DFT results

Q: What does PBE+D3(BJ) give for ZrTaSe₄ in P3̄m1, no. 164?
A: The ρ is 7.243 g/cm^3, the nearest-neighbor distance averaged over all atoms is 2.640 Å, the lattice parameter a is 3.581 Å, the unit-cell edge length c is 12.14 Å and the average distance from the Ta site to its 6 nearest neighbors is 2.619 Å.

Q: What does AM05 give for HgMgSeTe in R3m?
A: The V/N is 30.9 A^3/atom.